Au(BF4)F (space group P4/n) / r²SCAN shifted to the HSE06 gap / long-wavelength refractive index: 1.93 / optical permittivity ε_opt: 3.73 / RI at 589 nm: 2.38 / birefringence Δn at long wavelengths: 1.018 / 589 nm birefringence: 1.910 / photon energy hν at the 1 per micron onset of direct absorption: 2.66 eV
MgIr (space group Cmmm) / DFT-r2SCAN / real permittivity ε′ at 633 nm: -3.2 / ε″(633 nm): 20
Mn3Fe9Co (space group P1) / DFT-r2SCAN / enthalpy of formation: 0.05 eV/atom
Sc2TiInN (space group P4/mmm) / DFT-r2SCAN / average interband ε₂ between 800 and 2500 nm: 16
CuAgAl2 (space group P4/mmm) / DFT-r2SCAN / principal EFG component V_zz at the Cu site: 0.47 ×10²¹ V/m² / EFG asymmetry parameter η at the Cu site: 0.00 / unsigned quadrupole coupling constant (QCC) of Cu: 2.48 MHz / highest NQR transition frequency for Cu: 1.24 MHz / principal EFG component V_zz at the Ag site: 1.08 ×10²¹ V/m² / EFG asymmetry parameter η at the Ag site: 0.00
Ta4ZnAlC2 (space group P-6m2) / DFT-r2SCAN / ε_2^inter(0.5 eV): 43 / ε_2^inter(0.75 eV): 31 / ε_2^inter(1 eV): 24 / ε_2^inter(1.25 eV): 30 / ε_2^inter(1.5 eV): 30 / ε_2^inter(2 eV): 15
Sr3CaMnO6 (space group R-3c) / r²SCAN+U / CBM effective mass: 6.10 m_e
CuMn3Cr8S16 (space group R3m) / DFT-r2SCAN / first-neighbor distance r(Cu–S): 2.30 angstrom / first-neighbor distance r(Mn–S): 2.35 angstrom / first-neighbor distance r(Cr–S): 2.40 angstrom
TaMoMn4 (space group F-43m) / r²SCAN + SOC / magnetocrystalline anisotropy coefficient: 3.98 MJ/m³ / magnetocrystalline anisotropy energy: 0.52 meV per magnetic atom
Mn2FeZnN (space group P4/mmm) / DFT-r2SCAN / 2p orbital population per N atom (occupied states): 4.4 / mean energy of the filled nitrogen 2p states measured from the Fermi level: -6.77 eV
La2Pt4Al5 (space group Fmmm) / DFT-r2SCAN / G-modulus: 52.2 GPa / elastic modulus: 137 GPa / lateral contraction ratio ν: 0.31 / D_calc: 9.28 g/cm³ / K: 122 GPa / Ranganathan–Ostoja-Starzewski anisotropy index: 0.18
Be2SiO4 (space group R-3) / r²SCAN shifted to the HSE06 gap / long-wavelength refractive index: 1.62 / optical permittivity ε_opt: 2.63 / RI at 589 nm: 1.63 / birefringence Δn at long wavelengths: 0.009 / 589 nm birefringence: 0.009 / Abbe coefficient: 98 [experiment: refractive index 1.654 (phenacite, at 589 nm, single listed index), size of the birefringence 0.016 (phenakite, single crystal, at 589 nm)]
InOF-1 (C16H8In2O10) / r²SCAN+rVV10 / principal EFG component V_zz at the In site: 7.32 ×10²¹ V/m² / EFG asymmetry parameter η at the In site: 0.37 / unsigned quadrupole coupling constant (QCC) of In: 137 MHz / highest NQR transition frequency for In: 22.5 MHz
CaGa2Ge2 (space group P-3m1) / DFT-r2SCAN / lightness (L*): 76 / colour parameter a*: 3 / CIELAB b* (+ yellow, − blue): -6 / colour coordinate C* (CIELAB): 7
ZnTa2N4 (space group Fd-3m) / GW (G₀W₀@r²SCAN) / calculated band gap: 1.08 eV
CoNiPdPt (space group I-4m2) / DFT-r2SCAN / plasma frequency: 5.90 eV / root mean square (RMS) electron velocity on the Fermi surface: 4.88 ×10⁵ m/s / resistivity–mean free path product (ρλ): 9.26 ×10⁻¹⁶ Ω m² / lowest plasma frequency ω_p: 5.81 eV / largest intraband plasma frequency: 6.06 eV / ρλ along the most favorable axis: 9.21 ×10⁻¹⁶ Ω m²